Simulation summary

- α-cristobalite SiO2(101) surface with 4.9 single silanol groups per nm², surface O atom (bonded to Si, and to Ga of the adsorbate; 0.4 Å below the adsorbate-free surface's top heavy atom) beside the adsorbed product of the step O-GaCl2* + Sb(SiMe3)3 → O-GaCl(Sb(SiMe3)2)* + SiMe3Cl (earlier: GaCl3 monomer binds at O-H and loses Cl as HCl), adsorbed at a surface density of 0.61 × 10¹⁴ per cm²: PBEsol ΔSCF on r2SCAN+rVV10 geometries (remark: its lab check passed, but had no case like this; the product may have lower forms; less sure, as electrons probably drifted into a level that the hole pulls down) O 1s binding energy (referenced to the vacuum level of the adsorbate-free surface, calibrated to one measured line) 536.48 eV, O 1s core-level shift with respect to the substrate line -1.46 eV
- hydroxylated α-Al2O3(0001), with 15.3 bridging OH per nm², band of the rock of CH3 bonded to O (4 modes per cell) at the reacting site after the step O-H* + SiPh(OMe)3 → O-SiPh(OMe)2* + MeOH, 1.4 nm² cell: PBEsol (remark: not checked against measurements; the product may have lower forms) infrared band strength per cell for out-of-plane polarisation 10 km/mol
- Zn2SnO4 (P4122) with 6.25% of the Zn sites occupied by Ti (1.5×10²¹ cm⁻³), ordered array of neutral impurities, 6 nearest-neighbor O, pure host's r2SCAN lattice, local symmetry 2, spin-orbit coupling neglected: HSE06 on r2SCAN geometries (remark: not checked against measurements) calculated energy gap of the pure host crystal 3.226 eV
- a-In2O3, O atom (bonded to 4 In; 3.55 Å from the defect) at an O vacancy (charge 0; the missing O was bonded to 4 In; nearest metals In at 2.0 Å, In at 2.1 Å, In at 2.3 Å, In at 2.8 Å and In at 3.4 Å): r2SCAN (remark: not checked against measurements; a learned potential made the glass; the structure isn't a minimum in HSE06; it may ionize in a larger cell; with the core hole its sign may differ) ΔE_B(O 1s, initial state) with respect to the pristine-film O average 0.34 eV, initial-state O 1s core-level shift (CLS) from the same atom's binding energy in the pristine structure 0.16 eV
- fivefold-coordinated site on GaF3(01-12), top Ga atom (originally bonded to 5 F) carrying 2 CF3COO (the surface has 2 F fewer), periodic surface cell, 2.01 nm² in area: r2SCAN+rVV10 (remark: a state may be metastable) q_Bader(Ga) 2.20 e, total net charge on the ligands (Bader) -1.32 e, outward atomic displacement of Ga 0.23 angstrom, length of the shortest bond between Ga and a surface atom 1.86 angstrom, number of bonds anchoring the gallium atom to the surface that remain 4
- a-InGaZnO4 with OH coverage of 6.9 nm⁻², surface Ga atom (bonded to 4 O, and to O of the adsorbate; 2.3 Å below the adsorbate-free surface's top heavy atom) beside the adsorbed product of the step O-GaEt2* + H2O → O-GaEt(OH)* + C2H6 (earlier: GaEt3 binds at O-H and loses Et as C2H6), adsorbed at a surface density of 0.86 × 10¹⁴ per cm²: r2SCAN ΔSCF on r2SCAN+rVV10 geometries (remark: its lab check passed, but had no case like this; one small patch, and a learned potential made the glass; the surface is metastable, as it has a lower form; its calibration, in a metal, may not carry over; the product may have lower forms) Ga 2p3/2 binding energy (referenced to the vacuum level of the adsorbate-free surface, calibrated to one measured line) 1121.94 eV
- decomposition of MoCl5* to MoCl4* + Cl* over silicon-terminated Mo3Si(110) with preadsorbed molybdenum (17.7 atoms/nm²), slab area 1.35 × 10⁻¹⁴ cm² per cell: harmonic transition-state theory on RPBE//rev-vdW-DF2 (remark: may be too fast, as any rise to the separated fragments isn't counted; a reactant or product has no intact minimum; further bonds break past the saddle) log10 of the probability of reaction per surface impingement from the gas at 300 °C 0.0
- bare WC(0001), ending in W, ordered monolayer of the carboxylic acid C11H5F17O2 (R-COOH → RCOO* + ½ H2, R = 1H,1H,2H,2H-perfluorodecyl), packing density 2.73 molecules/nm², 1 per supercell: BEEF-vdW on rev-vdW-DF2 geometries (remark: this kind of calculation missed its lab check; such changes were mostly too negative; a carboxylate has bent over, and binds through its carbon too) Φ_coated − Φ_uncoated 0.04 eV
- CH3CCH/RuAl(110) with mixed Al/Ru termination: detailed balance with unit sticking on optB88-vdW//rev-vdW-DF2 (remark: the same calculation in rev-vdW-DF2 missed its lab check on binding energies) base-10 logarithm of the desorption rate constant in s⁻¹ at 200 °C -12.7, base-10 logarithm of the desorption rate constant in s⁻¹ at 300 °C -7.4, base-10 logarithm of the desorption rate constant in s⁻¹ at 400 °C -3.7
- clean MgO(100) surface, N atom (bonded to C and W, and to Mg of the surface) of intact adsorbed W(NtBu)2(NMe2)2, adsorbed at a surface density of 0.57 × 10¹⁴ per cm²: r2SCAN+rVV10 nitrogen–carbon bond length 1.47 angstrom, nitrogen–tungsten bond length 1.79 angstrom, nitrogen–magnesium bond distance to the surface 2.45 angstrom, vertical offset Δz from the highest non-H atom of the pre-adsorption surface 2.6 angstrom
- amorphous In-Ga-Zn-O (In:Ga:Zn = 4:1:1), O atom (bonded to 1 In, 1 Ga and 1 Zn; to 2 In, 1 Ga and 1 Zn without the defect; 2.48 Å from the defect) at an O vacancy holding two H (charge 0; as two H on metals; the missing O was bonded to 4 In; nearest metals In at 2.1 Å, In at 2.2 Å, In at 2.3 Å, In at 2.4 Å and Ga at 3.2 Å): LAK on r2SCAN geometries (remark: such values missed their lab check; a learned potential made the glass) ¹⁷O quadrupolar coupling constant C_Q 4.69 MHz
- reactant complex (RC) of the gas-phase abstraction reaction Zr(N(CH3)2)4 + OH → Zr(CH3NCH2)(N(CH3)2)3 + H2O, in the doublet electronic state: ωB97X-D3(BJ) C-H internuclear distance for the bond broken in going from reactants to products 1.10 angstrom, Mayer bond order for the carbon–hydrogen bond that undergoes cleavage in the reaction 0.95, distance between the O and H atoms that become bonded in the reaction 2.41 angstrom, O-H Mayer bond order (bond formed by the reaction) 0.00
- Si–Si bond rupture in aqueous medium with HF as the etching species (silicon represented by the cluster SiH2(SiH3)–SiH3), with 6 extra explicit water molecules and 1 M etchant, via an associative route: LC-ωPBE-D3(BJ)/SMD//B3LYP-D4 (remark: this method missed its lab check; the change with temperature is unreliable) log10(k_Eyring/s⁻¹) per bond at 80 °C with 1 mol/L etchant -6.0
- CF2 adsorbed on H-terminated 4H-SiC(000-1), with one H on each top C atom, coverage 1.02 per nm², reacted: CHF2 (with H from the surface, on C): rev-vdW-DF2//r2SCAN+rVV10 (remark: not checked against measurements; other products may be lower) energy of reactive adsorption from the gas phase, negative for exothermic adsorption -2.64 eV
- Hf0.5Zr0.5O2 (polar orthorhombic, Pca2_1) co-doped with Gd on 6.25% and Ge on 3.12% of cation sites, with charge-compensating vacancies on 1.56% of the O sublattice, σ = 0, Zr15Hf14Gd2GeO63 SQS (one configuration), monodomain, direction 1 = longest axis, direction 3 = +P defined from the fluorite structure: r2SCAN (remark: not checked against measurements) C44 73 GPa, C55 65 GPa, C66 104 GPa
- zincblende InP, Si–Be defect pair (SiIn–BeIn), Cs-symmetric defect, net charge 0: RPBE at r2SCAN's lattice (remark: further local modes may be missing; the cell may be too small) Be–P separation averaged over 3 neighbours of the defect's beryllium atom (64-site supercell, single-k-point sampling) 2.240 angstrom, Si–P separation averaged over 4 neighbours of the defect's silicon atom (64-site supercell, single-k-point sampling) 2.323 angstrom
- CuAu-I ordered InGaAs2, vacancy–Te defect pair (VGa–TeAs), alloy with ordered site occupancies, energetically preferred defect structure taken separately for each charge: HSE06 (remark: not checked against measurements) defect relaxation volume in charge state -1 at E_F = E_VBM -1.9 Å^3, relaxation volume of the defect with charge -1, electron chemical potential at the CBM -18.5 Å^3, linear strain dependence of the formation energy under in-plane biaxial tension on (001), defect charge -1, Fermi level pinned at the valence band edge 4 meV/%, lower limit over orientations of the formation energy vs. tensile strain slope, [100] uniaxial stress in the tetragonal setting, charge -1, Fermi energy at the valence band edge -7 meV/%, strain coefficient of the formation energy (tension positive) for uniaxial loading along [100] of the tetragonal cell with free lateral relaxation, most positive over orientations, charge -1, Fermi level at E_V 10 meV/%
- fully NH-covered TiN(111), with NH on the N sites that continue the bulk lattice, Si atom (in Cl3Si; bonded to 3 Cl, and to N of the surface) of the adsorbed product of the step N-H* + SiCl4 → N-SiCl3* + HCl, adsorbed at a surface density of 1.08 × 10¹⁴ per cm²: r2SCAN on r2SCAN+rVV10 geometries (remark: an idealized termination; the product may have lower forms) ground-state q_Bader(Si) 2.90 e, Bader charge of Si with the core hole (hole charge included) 2.21 e, core-hole-induced increase in the adsorbate's Bader electron count (overestimates CT) 0.94
- Ta3N5 (amorphous), reaction Ta-N + NH3 → Ta-NH2 + H-N of one molecule with one Ta-N bond, one typical site with d(Ta–N) = 2.04 Å, CN(attacked Ta) = 6 N, CN(leaving N) = 4 Ta, ∠Ta–N–Ta = 99°, 112° and 127° to this bond: transition-state theory on r2SCAN+rVV10 (remark: not checked against measurements; a learned potential made the glass; other bonds change too; may be several orders of magnitude too high; the search is unsure in glasses with a metal; includes the molecule's move from another atom, where it may react more easily; the attacked bond doesn't fully break; no tunnelling or back reaction) log₁₀ k (k in s⁻¹, from the reactant complex, 25 °C) -42.3
- amorphous In-Ga-O with In:Ga = 3:1, O atom (bonded to 3 In and 1 Ga; 2.26 Å from the defect) at interstitial H (charge -1; as a hydroxyl; nearest metals In at 2.4 Å, Ga at 2.6 Å, In at 2.6 Å, In at 2.7 Å and In at 2.8 Å): HSE06 on r2SCAN geometries (remark: such values missed their lab check; a learned potential made the glass; it may ionize in a larger cell; metals trap two of the electrons, and in HSE06 such forms are almost never as stable as charge +1) ¹⁷O quadrupolar coupling constant C_Q -1.47 MHz
- GaSb-I, Be on the Ga site (BeGa), charge -1, Td symmetry, atom: the defect's Be, with 4 Sb as neighbours: r2SCAN largest eigenvalue of the on-site force-constant matrix (all other atoms held fixed) 6.03 eV/Å², self-force constant along the middle principal axis with the rest of the lattice frozen 6.02 eV/Å², on-site IFC (softest axis, other atoms fixed) 6.00 eV/Å²
- amorphous In-Ga-Zn-O (In:Ga:Zn = 1:4:1), In atom (bonded to 5 O; 3.87 Å from the defect) at an O vacancy (charge 0; the missing O was bonded to 3 Ga; nearest metals Ga at 1.4 Å, Ga at 1.7 Å, Ga at 2.4 Å, Ga at 3.5 Å and In at 3.6 Å): LAK on r2SCAN geometries (remark: such values missed their lab check, which had only other elements; a learned potential made the glass) ¹¹⁵In NMR quadrupolar coupling parameter C_Q 122 MHz
- H/Ge(110) at a coverage of one H on every top-layer Ge atom, etch step (*Ge)(*GeH)Ge(OH)2 + H2O(g) + H2O(g) → (*Ge)Ge(OH)3 + *GeH2 + H2O(g) (H2O breaking the Ge-Ge chain bond, with a second H2O as the proton's relay; once the site has reacted with 1 H2O), simulation box with 1.36 nm² in-plane area: r2SCAN+rVV10 dipole moment change Δμ_z per cell (z pointing out of the surface, after minus before the step, any volatile product removed) -0.02 e Å
- amorphous In-Ga-Zn-O (In:Ga:Zn = 1:1:4), In atom (neighbours O at 2.08, 2.13 and 2.14 Å; nearest metal Zn at 2.78 Å; 2.48 Å from the defect) with the most spin in its sphere at an O vacancy holding one H (charge 0; as H on metal; the missing O was bonded to 1 In and 2 Zn; nearest metals Zn at 1.6 Å, In at 2.1 Å, In at 2.5 Å, Ga at 3.0 Å and Zn at 3.0 Å): HSE06 on r2SCAN geometries (remark: not checked against measurements; a learned potential made the glass; this method's Ga and In couplings were 30 to 70% too small in two measured radicals; the isotropic part lacks core polarization; this form is never the stable one in HSE06) ¹¹⁵In isotropic hyperfine coupling constant 7294 MHz, smallest-magnitude principal value of the ¹¹⁵In hyperfine tensor 7185 MHz, principal hyperfine parameter A_ii of ¹¹⁵In (second largest in magnitude) 7190 MHz, largest-magnitude principal value of the ¹¹⁵In hyperfine tensor 7505 MHz
- 6-layer WS2 in AbA CaC BcB CaC AbA BcB stacking, stacking sequence read from the bottom up, capital letters denote anions: optB86b-vdW (remark: not checked against measurements; this method probably binds layers somewhat too strongly) interlayer binding energy per interface 25.13 meV Å⁻²
- otherwise H-covered Ge(001)-2×1, reaction SiHCl3(g) → SiHCl2* + Cl* (dissociative adsorption; SiHCl2 goes to the Ge atom and Cl to the Sn atom) at the two atoms of one dimer (bare Ge and bare Sn), 2.56 nm² cell: rev-vdW-DF2//r2SCAN+rVV10 (remark: not checked against measurements) energy of adsorption before reaction, with negative values for bound states -0.40 eV, energy of the product relative to the separated reactants -1.13 eV
- the aqueous oxidation of the Ge-Ge bond of Ge(GeH3)3-GeH3 (a cluster model of germanium) by H2O2, 3 further explicit waters, etchant at 1 mol/L, one-step oxidation: ωB97M-V/SMD//B3LYP-D4 (remark: this method missed its lab check) Gibbs energy barrier ΔG‡ from separated reactants, Ge-Ge and O-O rupture with 2 Ge-O bonds formed, 25 °C 174.1 kJ/mol
- VN (P-6m2), Ti migration by the vacancy mechanism, on V's site, paired with a vacancy of V, rich limits set by the pure elements or spontaneous vacancies, ignoring other compounds: PBEsol on r2SCAN geometries (remark: the same calculation in r2SCAN missed its lab check; diffusion in real samples may be far faster) diffusion activation energy at the equilibrium vacancy concentration under V-rich conditions 7.16 eV, diffusion activation energy at the equilibrium vacancy concentration under N-rich conditions 4.40 eV
- the intermediate in the aqueous cleavage of the Si-O bond of SiF3-OSi(OH)3 (a cluster model of SiO2) by HF, no further explicit waters, etchant at 1 mol/L, associative path; at this point: adduct: ωB97M-V/SMD//B3LYP-D4 Si–O(leaving group) Wiberg bond index 0.35, IAO charge on the central Si atom 2.12 e, IAO atomic charge on the departing O atom -0.83 e
- reaction AlH2(N(CH3)2)* → AlH(N(CH3)2)* + H* on Al-terminated D023-ZrAl3(110): RPBE//rev-vdW-DF2 intrinsic activation energy of the surface step, from the adsorbed reactant 0.27 eV, transition-state energy relative to the gas-phase reactant -1.38 eV
- SiMe4 adsorbed on Si(100)-(2×1), with one NH2 and one H on each dimer, and every NH2 on the same side of the row, coverage 0.85 × 10¹⁴ cm⁻², molecular state: HSE06-D3//r2SCAN+rVV10 (remark: not checked against measurements) adsorption energy, negative when adsorption is favourable -0.44 eV
- cubic GaAs, Ta interstitial (Ta_i), charge +2, spin 3/2, about Td symmetry, nucleus: As with 4 Ga at 2.48 to 2.54 Å and 1 Ta at 2.84 Å, 2.84 Å from the atom with the most spin, mean of 6 alike: r2SCAN on HSE06 geometries (remark: the isotropic part lacks core polarization; in a test radical the isotropic part was over 25% off the all-electron value) isotropic hyperfine coupling to arsenic-75 6.79 MHz, b(⁷⁵As) (anisotropic hf term, A∥ = a + 2b) 12.6 MHz